Computed values

gaseous EtCHO, name: propanal; ωB97M-V without VV10//ωB97X-D3(BJ); electric dipole moment 2.76 D; mean static electronic polarisability 6.23 Å3
bare TiN(100), reaction [C6H6N]* + WF6 → F* + [C6H6N]WF5 at a full inhibitor layer of aniline (bound by aniline → C6H6N* + ½ H2; 4.5 per nm²), 1.78 nm² cell; rev-vdW-DF2//r2SCAN+rVV10 (remark: not checked against measurements; in the adsorbed product the ligand only bridges to the surface; other bonds change too); reaction energy to the adsorbed products, relative to the separated reactants -0.27 eV
HCOOH adsorbed on the Ru(10-15) surface; r2SCAN+rVV10//rev-vdW-DF2 (remark: the same calculation in rev-vdW-DF2 missed its lab check; some starts fell apart, so it may be short-lived); adsorption energy E_ads (negative = bound) -1.60 eV; ΔE_form with H2O, CH4 and H2 gases as the energy reference 0.66 eV
aqueous reaction H2O2 + H10Si5 (SMILES [SiH2]1[SiH2][SiH2][SiH2][SiH2]1) → H2O + H10OSi5 (SMILES O1[SiH2][SiH2][SiH2][SiH2][SiH2]1), undissociated molecules at 1 mol/L in pure water, no explicit solvent; LC-ωPBE-D3(BJ)/SMD//B3LYP-D4 (remark: checked against only a few measurements); ΔrG(25 °C) -477.9 kJ/mol
amorphous Al2O3 film surface with an areal OH density of 7.2/nm², reaction O-H* + GaMe3 → O-GaMe2* + CH4 (GaMe3 = trimethylgallium), 1.11 nm² cell; r2SCAN+rVV10 (remark: this method missed its lab check on barriers; one patch of a glass that a learned potential made; the slab has a lower form); ETS relative to the separated reactants -0.90 eV
gas-phase reaction TiF4(NH2Me) → TiF4 + MeNH2; ωB97M(2)//PBE0-D3(BJ) (remark: not checked against measurements); bond dissociation enthalpy (BDE) at 298 K 87.9 kJ/mol
Al(CH3CH(CH2)CH3)3I* + TiI3* → Al(CH3CH(CH2)CH3)2I* + Ti(CH3CH(CH2)CH3)I3* on the Al-terminated Al3Ti(110) surface; optB88-vdW//rev-vdW-DF2 (remark: the same calculation in rev-vdW-DF2 missed its lab check; only an estimate, as no saddle converged); activation barrier with respect to the separately adsorbed reactants 1.03 eV
LiCo6Ge6 [P6/mmm, no. 191], r2SCAN structure; DFT (PBEsol); ⟨vF⟩ 3.99 ×10⁵ m/s